Computed values

| Formula | Symmetry | Case | Method | Minimum principal value of the onsite force-constant tensor Φ_ii of the niobium atom [eV/Å²] | Nb self-force constant in the principal direction of intermediate stiffness [eV/Å²] | on-site force constant of Nb along the stiffest direction [eV/Å²] |
|---|---|---|---|---|---|---|
| alpha-Al2O3 | R-3c | Nb on Al's site, charge -1, 3 unpaired electrons | PBEsol | 24.2 | 29.7 | 29.7 |